With HSE06, we obtain for interstitial H in amorphous Sn-Zn-O with an Sn/Zn atomic ratio of 1/1 (averaged across sites, EF at the CBM, relative to half the H2 energy) (remark: a learned potential made the glass; not checked against measurements) an energy of formation for charge state +1 of -0.91 eV and a DFE in charge state -1 (hydride only in charge state -1) of 1.24 eV. Calculations on Os on Ge's site in rutile GeO2 in P42/mnm (in its lowest form at each charge) with DD-r2SCAN (remark: the spin is unsure; the supercell may bias an open shell's anisotropy; not checked against measurements) yield a dE_f/dε_∥ ((001) biaxial strain, tension positive, charge state +1, EF = E_VBM) of -82 meV/% and a dE^f/dε under [100] uniaxial tension, charge state +1, EF = EV of -22 meV/%. Calculations on a Ga atom (bonded to 4 O; 3.87 Å from the defect) at interstitial H (charge +1; as a hydroxyl; nearest metals Ga at 2.3 Å, Ga at 2.5 Å, In at 2.5 Å, Ga at 2.6 Å and Ga at 3.0 Å) in non-crystalline In-Ga oxide of metal composition In:Ga = 1:5 with LAK on r2SCAN geometries (remark: such values missed their lab check; a learned potential made the glass) yield a ⁷¹Ga C_Q of 24.9 MHz. Calculations on Mg dissolved in Ti5Si3 (pentatitanium trisilicide) in P6_3/mcm (chemical potentials bounded by the elemental phases or spontaneous vacancy formation, competing compounds not considered) with r2SCAN (remark: this method missed its lab check; this route is in doubt) yield an equilibrium activation energy for diffusion by the Ti vacancy mechanism, relative to its most stable site (Ti-rich limit) of 5.60 eV and a Si-rich equilibrium activation enthalpy of diffusion via V_Ti, with its most stable site as the zero of energy of 4.30 eV.